Computed values

crystal  space group  case  functional  height relative to the unrelaxed step edge [Å]  signed horizontal distance from the ideal, unrelaxed step edge (downhill positive) [Å]  shortest bromine-ruthenium distance [Å]
Ru  P63/mmc  atomic Br_ads on the (0001) face, unreconstructed, with the B step (close-packed, with a triangular microfacet), on the vicinal (01-19) surface with terraces 10.5 Å wide on average, between A and B steps in turn, one Br per 8.1 Å of step, with Br at the step, bonded to 1 Ru of the step's edge and 1 Ru of the terrace  DFT-PBEsol  0.35  2.42  2.53